Formula & Symmetry & Case & Theory & Remark & Result \\
\hline
M-GdNbO4 & - & substitutional Re impurity at the Nb site (Re_Nb), 1 in every 4 substituted & HSE06 & - & calculated HOMO-LUMO gap 2.272 eV; total magnetic moment per cell 30 Bohr magnetons; largest atomic spin magnetic moment 6.952 Bohr magnetons \\
TaRu3Ge2 & P4/mmm & - & LDA & doubtful: it includes the strain energy of another functional's geometry & formation energy -0.28 eV/atom \\
V2MoGe6 & C222 & - & HSE06 & - & calculated E_gap 0.00 eV \\
U3Cu4Ge4 & C2/m & - & PBEsol+SOC & - & density of states within about 0.4 eV of the Fermi energy 1.496 states/eV per atom; largest atomic spin magnetic moment 1.860 Bohr magnetons; maximum absolute site-resolved orbital moment m_orb 2.296 Bohr magnetons \\
VW2CN2 & P-6m2 & neutral antisite N on the C sublattice (N_C), 24-atom simulation cell, with respect to the elemental phases & BEEF-vdW & - & formation energy E_f 0.48 eV \\
CdInAsS(11-20) surface & R3m & slab thickness = 10.6 Å & EV93 & - & electron affinity χ 3.61 eV \\
Ba2CuGe2O7(100) surface & P-421m & slab thickness = 12.7 Å & PBEsol+U & - & electron affinity χ 3.59 eV \\
black P & Cmce & N at a substitutional site (N_P), 1 in every 24 substituted & rev-vdW-DF2 & - & substitution energy E_sub 0.71 eV \\
WNi3 & I4/mmm & neutral Ni vacancy (site 1 of 2), 36-atom cell & PBEsol & - & density of states within about 0.4 eV of the Fermi energy 0.696 states/eV per atom \\
AuO(110) surface & P21/c & slab thickness = 7.8 Å & HSE06 & - & calculated lowest direct band-gap energy E_dir 0.885 eV \\
Al2Ga4P5As & P1 & - & PBEsol & - & formation energy -0.44 eV/atom \\
TiS2 & I41/amd & substitutional Sr impurity at the Ti site (Sr_Ti), 1 in every 8 substituted & AM05 & doubtful & total magnetic moment per cell 0.002 Bohr magnetons \\
ScAgTe2 & R3m & neutral missing Ag atom (v_Ag), calculated in a cell of 28 atoms & r²SCAN & - & average nearest-neighbor outward relaxation at the defect site -0.032 angstrom; maximum displacement of a host atom from its unrelaxed position 0.081 angstrom \\
ordered PbS0.5Te0.5 & R3m & substitutional Cu impurity at the Pb site (Cu_Pb) (7-fold site), 1 in every 14 substituted & BEEF-vdW & - & calculated widest DOS gap near the Fermi level EF 1.239 eV; calculated HOMO-LUMO gap 0.000 eV \\
CaPd6As4 & P-6m2 & neutral As vacancy (6-fold site), 33-atom cell, from the pure elements & TM & doubtful: it includes the strain energy of another functional's geometry & formation energy E_f 1.68 eV \\
Zr8NO2 & - & (10-10) film, about 12 Å thick (on the ordered crystal's own axes), with Se for the outermost O & PBEsol & - & work function φ 3.47 eV \\